formula, symmetry, system, method, net moment [μB/atom]
B2 FeCo, -, "(110) slab, slab thickness = 7.9 Å", GGA-PBEsol, 2.25
MnCo2Au, Pmm2, "(110) surface, 4.3 Å film", GGA-PBE, 1.90
monoclinic CrTi3N4, C2/m, "(010) slab, slab thickness = 5.9 Å", optB88-vdW, 0.24
cubic Bi4Pt4GdLa3, P-43m, -, r²SCAN, 0.59